DFT results

Crystal, System, Theory, Remark, C–N bond length in the adsorbate [Å], N–Si bond length in the adsorbate [Å], Longest intra-adsorbate Si-H bond length [Å]
SiH3N(CH3)2 adsorbed on Si-terminated tetragonal WSi2(112) precovered with 8.0 Cl per nm², 1.24 nm² cell, rev-vdW-DF2, the surface itself rearranges; the layer has a lower arrangement that the search missed; may include a further rebuilding of the surface, 1.45, 1.74, 1.50